We ran r2SCAN+rVV10 on HfMn6Ge6 in P6/mmm and found that its DOS within ~0.4 eV of E_F is 0.356 states/eV per atom, its DOS spin polarization near E_F is 0.24 % and its maximum atom-resolved spin moment is 2.460 Bohr magnetons.

We ran GGA-PBEsol on a Cu_Ni center in Ni₃C (trinickel carbide) in P6₃22, #182 (1 in 18) and found that its DOS within ~0.4 eV of E_F is 0.641 states/eV per atom.

We ran HSE on YRuPbSi in P2₁/m, #11 and found that its calculated E_g is 0.00 eV.

We ran r²SCAN on Ba4Ca8AlPb3 in Cm and found that its formation energy is -0.42 eV atom⁻¹.

When Ti substituting for Sc in CsSc2F7 in Cmmm (1 in 8) is calculated with GGA-PBEsol, the net spin magnetic moment per cell is 1 Bohr magnetons and the maximum atom-resolved spin moment is 0.747 Bohr magnetons.

When IrBi₂O₆ in Pc, #7 is calculated with r²SCAN, the lattice parameter along the a axis is 8.776 Å, the b-axis lattice constant is 5.219 Å, the lattice constant c is 5.233 Å and the interaxial angle β in the conventional cell is 106.2 °.

When MgIrRhAl in F4̄3m, #216 is calculated with HSE (remark: doubtful: it includes the strain energy of another functional's geometry), the formation energy is -0.96 eV atom⁻¹.

When the (112̄0) facet of CsYMnBr₆ in P312, #149 (3.5 Å film) is calculated with LDA+U+SOC, the total magnetic moment per atom is 0.56 μB/atom.